Formula  Space group  Theory  Assured electron Fermi-surface complexity factor Nv*K* at the HSE06 level  Assured DOS mass md* for electrons from HSE06 [mₑ]  min[E_CB2(k) − E_CB1(k)] for k near the CBM (HSE06, up to 5 eV) [eV]  Larger of the average electron and hole effective masses in HSE06 [mₑ]
Cd3SbI2Cl  Pm  HSE06  1  0.20  0.52  0.369